Al2BaMg2 in I4/mmm / DFT-r2SCAN / average Bader charge of Ba: 1.17 e / average Bader charge of Mg: 1.27 e / average Bader charge of Al: -1.85 e
Cu2LaRh3 in P6/mmm / DFT-r2SCAN / lanthanum 5d density of states at the Fermi energy per eV per lanthanum atom: 0.17 / lanthanum 4f density of states at the Fermi energy per eV per lanthanum atom: 0.046 / rhodium 4d density of states at the Fermi energy per eV per rhodium atom: 1.05 / copper 3d density of states at the Fermi energy per eV per copper atom: 0.24
CoPdSb4 in P2/m / DFT-r2SCAN / shear modulus: 48.1 GPa / E-modulus: 124 GPa / Poisson's coefficient ν: 0.29 / ρ: 8.21 g/cm3 / bulk modulus (K): 99.2 GPa / universal anisotropy index (5G_V/GR + KV/KR − 6): 2.2
Hf4AlGe7 in I-4m2 / DFT-r2SCAN / reflectance at 450 nm: 54 % / reflectance at 550 nm: 57 % / reflectance at 633 nm: 58 % / reflectance at 650 nm: 59 %
AgCKO3 in Pcca / DFT-r2SCAN / me*: 2.50 m0
MnS2 in Pmn21 / r2SCAN+rVV10 shifted to the HSE06 gap / long-wavelength limit of the optical refractive index n∞: 3.68 / electronic dielectric constant: 13.5 / optical constant n at 589 nm: 3.98 / long-wavelength Δn: 0.912 / birefringence at 589 nm: 0.866 / E_onset (direct absorption, α = 1/μm): 1.29 eV [measured: MnS2 (hauerite, Pa-3): refractive index 2.69 (single crystal, at 671 nm, lithium light); MnS2 (hauerite, pyrite type, Pa-3): electronic permittivity 6.139 (infrared spectrum)]
Ti2Co3Ge2 in R3m / DFT-r2SCAN / logarithmic derivative of the magnetic moment with respect to volume: 2.41 / bulk modulus (K): 184 GPa
Sc5In4Ga in P4/mmm / DFT-r2SCAN / shear modulus: 41.5 GPa / E-modulus: 105 GPa / Poisson's coefficient ν: 0.26 / ρ: 5.81 g/cm3 / bulk modulus (K): 73.9 GPa / universal anisotropy index (5G_V/GR + KV/KR − 6): 1.0